First-principles data

hydroxylated α-cristobalite SiO$_2$(101) with 4.9 single silanols per nm², reaction O-MoCl4* + HCOOH → O-MoCl3(O2CH)* + HCl (co-reactant's ligand exchange; following O-H* + MoCl5 → O-MoCl4* + HCl; the grafted Mo is bonded to one O of the surface), surface cell area 1.63 nm² / r²SCAN+rVV10 / H-Cl distance at the transition state (a bond that the reaction forms) 1.29 Å / Mo-O distance at the transition state (a bond that the reaction forms) 1.91 Å / O-H distance at the transition state (a bond that the reaction breaks) 2.32 Å / Mo-Cl distance at the transition state (a bond that the reaction breaks) 2.70 Å / lower bound on the transition state's imaginary frequency 311 cm-1
Si(111), with one H on each top Si atom, reaction Si-H* + ZrCl4 → Si-ZrCl3* + HCl (ligand exchange on a hydrogen-ended surface), 1.15 nm² cell / r²SCAN+rVV10 / H-Cl distance at the transition state (a bond that the reaction forms) 1.38 Å / Zr-Si distance at the transition state (a bond that the reaction forms) 2.91 Å / Si-H distance at the transition state (a bond that the reaction breaks) 2.22 Å / Zr-Cl distance at the transition state (a bond that the reaction breaks) 2.72 Å
OH-terminated amorphous HfO$_2$ (6.7 OH/nm²), reaction O-H* + ZrCl4 → O-ZrCl3* + HCl (first ligand exchange), surface cell area 1.19 nm² / r²SCAN+rVV10 (remark: one patch of a glass that a learned potential made; the saddle may be that of another motion) / H-Cl distance at the transition state (a bond that the reaction forms) 1.30 Å / Zr-O distance at the transition state (a bond that the reaction forms) 1.90 Å / O-H distance at the transition state (a bond that the reaction breaks) 2.33 Å / Zr-Cl distance at the transition state (a bond that the reaction breaks) 3.98 Å / lower bound on the transition state's imaginary frequency 219 cm-1